According to DFT-r2SCAN, TiMnFe2 (P4/mmm) has a unscreened plasma energy of free electrons of 4.05 eV, a least unscreened plasma energy over polarisations of 3.81 eV, a lowest plasmon of 15.08 eV, a sunlight absorbed by an opaque piece of 42 %, a daylight through a 10 nm film of 19 % and a width of hyperbolic range of 0.00 eV.
According to DFT-r2SCAN, RhCuAl2 (P4/mmm) has a unscreened plasma energy of free electrons of 6.54 eV, a least unscreened plasma energy over polarisations of 5.37 eV, a lowest plasmon of 19.08 eV, a plasmonic quality −ε1/ε2 at 633 nm of 1.4, a sunlight absorbed by an opaque piece of 35 % and a daylight through a 10 nm film of 58 %.
At the DFT-r2SCAN level, Rb4Au3Cd (Pmm2) shows a unscreened plasma energy of free electrons of 2.53 eV, a least unscreened plasma energy over polarisations of 1.07 eV, a lowest plasmon of 5.65 eV, a sunlight absorbed by an opaque piece of 68 %, a daylight through a 10 nm film of 50 % and a width of hyperbolic range of 0.24 eV.
According to DFT-r2SCAN, Sr2MgPd4Ge3 (P-4m2) has a unscreened plasma energy of free electrons of 4.51 eV, a least unscreened plasma energy over polarisations of 3.68 eV, a lowest plasmon of 12.75 eV, a plasmonic quality −ε1/ε2 at 633 nm of 0.79, a sunlight absorbed by an opaque piece of 35 % and a daylight through a 10 nm film of 44 %.
At the DFT-r2SCAN level, HfNbSi (P4/nmm) shows a unscreened plasma energy of free electrons of 4.43 eV, a least unscreened plasma energy over polarisations of 3.26 eV, a lowest plasmon of 18.34 eV, a sunlight absorbed by an opaque piece of 43 %, a daylight through a 10 nm film of 23 % and a width of hyperbolic range of 0.00 eV.
At the DFT-r2SCAN level, LaAgAl3 (I-4m2) shows a unscreened plasma energy of free electrons of 4.10 eV, a least unscreened plasma energy over polarisations of 3.52 eV, a lowest plasmon of 13.03 eV, a sunlight absorbed by an opaque piece of 43 %, a daylight through a 10 nm film of 18 % and a width of hyperbolic range of 0.00 eV.
According to DFT-r2SCAN, CrFe6Ge (P4/mmm) has a unscreened plasma energy of free electrons of 4.31 eV, a least unscreened plasma energy over polarisations of 3.40 eV, a lowest plasmon of 16.32 eV, a plasmonic quality −ε1/ε2 at 633 nm of 0.13, a sunlight absorbed by an opaque piece of 38 % and a daylight through a 10 nm film of 15 %.
According to DFT-r2SCAN, Sr3Ca4Sn3N2 (Cmmm) has a unscreened plasma energy of free electrons of 1.96 eV, a least unscreened plasma energy over polarisations of 0.52 eV, a lowest plasmon of 7.44 eV, a sunlight absorbed by an opaque piece of 62 %, a daylight through a 10 nm film of 40 % and a width of hyperbolic range of 0.01 eV.
At the DFT-r2SCAN level, Ti4O (Pmmm) shows a unscreened plasma energy of free electrons of 3.03 eV, a least unscreened plasma energy over polarisations of 2.03 eV, a lowest plasmon of 14.51 eV, a sunlight absorbed by an opaque piece of 42 %, a daylight through a 10 nm film of 17 % and a width of hyperbolic range of 0.00 eV.
According to DFT-r2SCAN, LaYSc2 (Fm-3m) has a unscreened plasma energy of free electrons of 3.67 eV, a lowest plasmon of 11.86 eV, a plasmonic quality −ε1/ε2 at 633 nm of 0.13, a sunlight absorbed by an opaque piece of 42 %, a daylight through a 10 nm film of 36 % and a mean interband ε2 from 800 to 2500 nm of 36.
At the DFT-r2SCAN level, Sc4Mg3In2 (P-3m1) shows a unscreened plasma energy of free electrons of 2.27 eV, a lowest plasmon of 12.32 eV, a plasmonic quality −ε1/ε2 at 633 nm of 0.34, a sunlight absorbed by an opaque piece of 42 %, a daylight through a 10 nm film of 33 % and a width of hyperbolic range of 0.00 eV.
At the DFT-r2SCAN level, Au2InSn3 (Ibam) shows a unscreened plasma energy of free electrons of 5.56 eV, a least unscreened plasma energy over polarisations of 5.30 eV, a lowest plasmon of 11.93 eV, a plasmonic quality −ε1/ε2 at 633 nm of 0.88, a sunlight absorbed by an opaque piece of 25 % and a daylight through a 10 nm film of 21 %.
According to DFT-r2SCAN, In8Ga3Bi2 (C2/m) has a unscreened plasma energy of free electrons of 5.55 eV, a least unscreened plasma energy over polarisations of 5.31 eV, a lowest plasmon of 11.72 eV, a plasmonic quality −ε1/ε2 at 633 nm of 1.3, a sunlight absorbed by an opaque piece of 17 % and a daylight through a 10 nm film of 13 %.
According to r2SCAN+rVV10, Sr2PdZn (R3m) has a unscreened plasma energy of free electrons of 4.10 eV, a least unscreened plasma energy over polarisations of 3.94 eV, a lowest plasmon of 5.32 eV, a plasmonic quality −ε1/ε2 at 633 nm of 1.3, a sunlight absorbed by an opaque piece of 35 % and a daylight through a 10 nm film of 55 %.
At the DFT-r2SCAN level, Pd9AuSb2 (P4/mmm) shows a unscreened plasma energy of free electrons of 2.74 eV, a least unscreened plasma energy over polarisations of 2.30 eV, a plasmonic quality −ε1/ε2 at 633 nm of 0.31, a sunlight absorbed by an opaque piece of 34 %, a daylight through a 10 nm film of 18 % and a width of hyperbolic range of 0.00 eV.
At the DFT-r2SCAN level, Ca2Cu17 (R-3m) shows a unscreened plasma energy of free electrons of 5.37 eV, a least unscreened plasma energy over polarisations of 5.08 eV, a lowest plasmon of 7.78 eV, a plasmonic quality −ε1/ε2 at 633 nm of 1.1, a sunlight absorbed by an opaque piece of 24 % and a daylight through a 10 nm film of 37 %.